DFT results

According to HSE06 on r²SCAN geometries, a Ga atom (neighbours O at 1.87, 1.88, 1.98 and 2.04 Å; nearest metal Ga at 2.80 Å; 1.64 Å from the defect) at an O vacancy (charge +1; the missing O was bonded to 1 Ga and 2 Zn; nearest metals Ga at 1.6 Å, Zn at 1.9 Å, Zn at 1.9 Å, Zn at 3.4 Å and Zn at 3.5 Å) in a-GaZnO (Ga:Zn = 1:1) (remark: not checked against measurements; a learned potential made the glass; this method's Ga and In couplings were 30 to 70% too small in two measured radicals; the isotropic part lacks core polarization; this form is never the stable one in HSE06) has an isotropic ⁶⁹Ga hyperfine coupling of 675 MHz, a principal ⁶⁹Ga hyperfine value (smallest in size) of 647 MHz, a principal ⁶⁹Ga hyperfine value (middle in size) of 650 MHz and a principal ⁶⁹Ga hyperfine value (largest in size) of 729 MHz.